crystal & system & method & remark & result \\
\hline
Ca-substituted ZnO in the rocksalt structure (Ca cation-site fraction 16.7%) & zero pressure, one Zn$_{40}$Ca$_{8}$O$_{48}$ SQS & r²SCAN+rVV10 & - & average effective coordination number of Zn 5.8; mean Zn bond length 2.142 angstrom; average effective coordination number of Ca 5.9; mean Ca bond length 2.272 angstrom; average effective coordination number of O 5.8; mean O bond length 2.159 angstrom \\
the gas-phase dissociative ionization e⁻ + La(NH2)(OEt)2 → La(NH2)(OEt)⁺ + OEt + 2 e⁻ & - & CCSD(T)//ωB97X-D3(BJ) & not checked against measurements; a structure keeps a stray imaginary mode & thermochemical threshold at 0 K 9.50 eV \\
zinc-blende GaP & Ga-site vacancy next to S incorporated on the P sublattice, charge -1, spin 1/2, about Cs symmetry, nucleus: S with 3 Ga at 2.34 to 2.35 Å, part of the defect, 3.77 Å from the atom with the most spin & PBEsol on HSE06 geometries & - & ³³S nuclear quadrupole coupling constant 17.8 MHz; ∫(ρ↑ − ρ↓) dV over the atom's Voronoi cell 0.006 electrons \\
reaction Ir(CH2CHCHCH2)(Cp)* → Ir(CH2CHCCH2)(Cp)* + H* on Ir(111) precovered with 5.6 CO per nm² & supercell area of 1.61 nm² & harmonic transition-state theory on r²SCAN+rVV10//rev-vdW-DF2 & the same calculation in rev-vdW-DF2 missed its lab check on clean surfaces' barriers; the barrier may be too low, as DFT didn't follow the whole path; the saddle is mainly another motion than the bond's breaking; may be too fast, as any rise to the separated fragments isn't counted & log10 k$_{fwd}$ (s⁻¹) at 200 °C 11.0; log10 k$_{fwd}$ (s⁻¹) at 300 °C 11.3; log10 k$_{fwd}$ (s⁻¹) at 400 °C 11.6 \\